Calculated properties

Compound & Symmetry & System & Theory & Result \\
\hline
ilmenite-type ZnSnO3 & R-3 & - & HSE06 with spin-orbit coupling where it matters, at 300 K & density-of-states mass of the electrons in HSE06 0.24 mₑ \\
Zr$_{2}$MgO$_{5}$ & Cmcm & - & HSE06 with spin-orbit coupling where it matters, at 300 K & density-of-states mass of the electrons in HSE06 2.14 mₑ \\
Bi2Mg4O9 & P-3c1 & - & HSE06 with spin-orbit coupling where it matters, at 300 K & density-of-states mass of the electrons in HSE06 0.35 mₑ \\
USrBa$_{2}$O$_{6}$ & Fm$\bar{3}$m & - & HSE06 with spin-orbit coupling where it matters, at 300 K & density-of-states mass of the electrons in HSE06 40.88 mₑ \\
Ca$_{2}$BiO$_{6}$As & Cmc2$_{1}$ & - & HSE06 with spin-orbit coupling where it matters, at 300 K & density-of-states mass of the electrons in HSE06 1.61 mₑ \\
BST50 & I4mm & carriers: electrons & HSE06 with spin-orbit coupling where it matters, at 300 K & density-of-states mass of the electrons in HSE06 1.09 mₑ \\
wurtzite-derived WZn$_{3}$N$_{4}$ & - & - & HSE06 with spin-orbit coupling where it matters, at 300 K & density-of-states mass of the electrons in HSE06 0.97 mₑ \\
β-bismuth tetratitanate & - & - & HSE06 & density-of-states mass of the electrons in HSE06 1.02 mₑ; complexity factor of the electrons in HSE06 0.9; electron mass in HSE06, in the lightest direction 0.93 mₑ; electron mass in HSE06, in the heaviest direction 1.23 mₑ; least vertical distance from the electrons' band to the next, near its edge, in HSE06 0.15 eV; assured complexity factor of the electrons in HSE06 0.9 \\